Computed values

With PBEsol, we obtain for Ca1 Cs1 P1 (space group P4/nmm, #129) a lowest optical phonon frequency at Γ (imaginary shown as negative) of 49.36 cm⁻¹. With HISS, we obtain for Sc1 Ta1 Zn4 (space group P63mc, #186) a lowest optical phonon frequency at Γ (imaginary shown as negative) of 50.35 cm⁻¹. With PET-OMat-S (machine-learned potential), we obtain for Co1 Fe1 Ni2 (space group Imm2, #44) a lowest optical phonon frequency at Γ (imaginary shown as negative) of 153.2 cm⁻¹. Calculations on Mo1 O6 W1 (space group P4mm, #99) (under biaxial strain of -3% in the (001) plane, other dimensions fixed) with PBEsol yield a lowest optical phonon frequency at Γ (imaginary shown as negative) of -415.0 cm⁻¹.